Simulation summary

Mn_Si at the (112)[11̄0] STGB in C11b MoSi₂, 1.22 solute atoms per nm² by RPBE (remark: not checked against measurements) → lowest segregation energy relative to the same kind of site in bulk MoSi₂ (negative if bound) -0.74 eV